Calculated properties

According to HSE06, Li on C's site in C (Fd-3m) (in its lowest form at each charge) (remark: the spin is unsure) has a relaxation volume of the defect with charge +1, electron chemical potential at the VBM of 5.5 Å^3, a V_rel (q = +1, E_F = CBM) of 6.3 Å^3, a linear strain dependence of the formation energy under in-plane biaxial tension on (001), defect charge +1, Fermi level pinned at the valence band edge of -284 meV/%, a strain sensitivity of the defect formation energy under [110] uniaxial tensile stress, signed minimum over orientations (q = +1, Fermi level at VBM) of -204 meV/% and a maximum strain derivative of the defect formation energy over orientations, uniaxial tension along [110], charge state +1, Fermi level at the VBM of -77 meV/%. According to DD-r2SCAN, a titanium-on-silicon substitution (Ti_Si) in β-SiC (lowest-energy configuration for each charge state) (remark: not checked against measurements) has a relaxation volume in charge state 0 of 5.3 Å^3, a slope of the defect formation energy versus biaxial strain in the (001) plane (tensile positive) for charge state 0 of -105 meV/% and a ∂E_form/∂ε for [110] uniaxial loading with free lateral relaxation, tensile strain positive, charge 0 of -56 meV/%. According to r²SCAN, interstitial hydrogen (H_i) in tetragonal TiAl3 (I4/mmm) (energetically preferred site, H with 1 Ti and 4 Al neighbors) (remark: rough, from a coarse k-mesh) has a relaxation volume of 0.8 Å^3. According to DD-r2SCAN, a phosphorus-on-oxygen substitution (P_O) in monoclinic HfO2 (lowest-energy configuration for each charge state) (remark: not checked against measurements) has a relaxation volume of the defect with charge +1, electron chemical potential at the VBM of 6.7 Å^3, a V_rel (q = +1, E_F = CBM) of 8.0 Å^3, a linear strain dependence of the formation energy under in-plane biaxial tension on (001), defect charge +1, Fermi level pinned at the valence band edge of -267 meV/% and a strain sensitivity of the charged-state formation energy at the VBM, q = +1, uniaxial tensile stress along [100], signed per unit tensile strain of -44 meV/%. At the PBEsol level, vanadium (V, which isn't a vacancy) on Mo's site in alpha-MoSi2 (I4/mmm) (remark: not checked against measurements) shows a relaxation volume of -2.5 Å^3, a slope of the defect formation energy versus biaxial strain in the (001) plane (tensile positive) of 83 meV/% and a dE_f/dε (uniaxial stress ∥ [100], tensile ε > 0) of 31 meV/%. At the HSE06 level, Ni on Zn's site next to a vacancy of Zn in wurtzite ZnO (P63mc) (in the lowest form on its migration path) (remark: a rival form or path lies close; not checked against measurements) shows a relaxation volume of the defect with charge -2, electron chemical potential at the VBM of 2.3 Å^3 and a V_rel (q = -2, E_F = CBM) of -2.9 Å^3. According to DD-r2SCAN, a substitutional sulfur impurity neighboring interstitial fluorine (S_Si–F_i) in Si (lowest-energy configuration for each charge state) has a relaxation volume in charge state 0 of 9.6 Å^3, a slope of the defect formation energy versus biaxial strain in the (001) plane (tensile positive) for charge state 0 of -75 meV/%, a minimum ∂E_form/∂ε over orientations, uniaxial tension along [110] with lateral relaxation, charge state 0 of -96 meV/% and a strain sensitivity of the defect formation energy under [110] uniaxial tensile stress, signed maximum over orientations (q = 0) of 26 meV/%. At the PBEsol level, a magnesium-on-cobalt substitution (Mg_Co) in B20 CoSi (P213) (remark: not checked against measurements) shows a relaxation volume of 8.4 Å^3, a slope of the defect formation energy versus biaxial strain in the (001) plane (tensile positive) of -154 meV/% and a dE_f/dε (uniaxial stress ∥ [100], tensile ε > 0) of -55 meV/%. At the DD-r2SCAN level, a copper-on-tin substitution (Cu_Sn) in tetragonal rutile SnO2 (lowest-energy configuration for each charge state) (remark: not checked against measurements) shows a relaxation volume of the defect with charge -1, electron chemical potential at the VBM of -4.7 Å^3 and a V_rel (q = -1, E_F = CBM) of -13.3 Å^3. At the r²SCAN level, a substitutional nitrogen impurity (N_Ge) in Ge (lowest-energy configuration for each charge state) shows a relaxation volume in charge state 0 of -21.7 Å^3, a slope of the defect formation energy versus biaxial strain in the (001) plane (tensile positive) for charge state 0 of 127 meV/% and a ∂E_form/∂ε for [110] uniaxial loading with free lateral relaxation, tensile strain positive, charge 0 of 62 meV/%. According to HSE06, As on Si's site next to N on O's site in α-quartz SiO2 (P3221) (in its lowest form at each charge) (remark: not checked against measurements) has a relaxation volume in charge state 0 of -1.4 Å^3, a slope of the defect formation energy versus biaxial strain in the (001) plane (tensile positive) for charge state 0 of 8 meV/%, a minimum ∂E_form/∂ε over orientations, uniaxial tension along [100] with lateral relaxation, charge state 0 of -1 meV/% and a strain sensitivity of the defect formation energy under [100] uniaxial tensile stress, signed maximum over orientations (q = 0) of 12 meV/%. At the DD-r2SCAN level, Si on Al's site next to a vacancy of O in alpha-Al2O3 (R-3c) (in its lowest form at each charge) (remark: not checked against measurements) shows a relaxation volume of the defect with charge -2, electron chemical potential at the VBM of 12.4 Å^3 and a V_rel (q = -2, E_F = CBM) of -3.7 Å^3.